Simulation summary

interstitial H in the subsurface region of the Si-terminated C49 TiSi2(021) surface, axes a < c < b, the most weakly bound atom of an adsorbed layer of 9.8 H atoms/nm² (8 per cell), with the others left on the surface, most stable site up to 2.37 Å deep
functional: rev-vdW-DF2
remark: the real surface would probably be partly covered by its own adatoms; metastable, as a structure with another adatom moved lies lower
lowest of the three vibrational frequencies of H (host atoms fixed): 761 cm-1
middle of the three vibrational frequencies of H (host atoms fixed): 995 cm-1
frozen-host frequency of the hardest of the three vibrational modes of the hydrogen atom: 1378 cm-1

atomic hydrogen incorporated interstitially just below the Al-terminated (110) facet of Al3Ti, the most weakly bound atom of an adsorbed layer of 10.0 H atoms/nm² (7 per cell), with the others left on the surface, most stable site 2.15 to 5 Å deep
functional: rev-vdW-DF2
lowest of the three vibrational frequencies of H (host atoms fixed): 587 cm-1
middle of the three vibrational frequencies of H (host atoms fixed): 594 cm-1
frozen-host frequency of the hardest of the three vibrational modes of the hydrogen atom: 1448 cm-1

saddle point for H migration into the Ru(10-11) surface, the most weakly bound atom of an adsorbed layer of 10.6 H atoms/nm² (7 per cell), with the others left on the surface, between its most stable site on the surface and that up to 2.15 Å deep
functional: rev-vdW-DF2
remark: the saddle leads to a state with another adatom moved
lower transverse-mode frequency of hydrogen in the rigid-lattice approximation: 1673 cm-1
higher of the two H vibrational frequencies perpendicular to the path (host atoms fixed): 1915 cm-1

the transition state for diffusion of H into the TiN(100) surface, the most weakly bound atom of an adsorbed layer of 9.8 H atoms/nm² (7 per cell), with the others left on the surface, between its most stable site on the surface and that up to 2.15 Å deep
functional: rev-vdW-DF2
remark: rough, as the saddle is mainly a motion of other atoms; the saddle leads to a state with another adatom moved
lower transverse-mode frequency of hydrogen in the rigid-lattice approximation: 1316 cm-1
higher of the two H vibrational frequencies perpendicular to the path (host atoms fixed): 1482 cm-1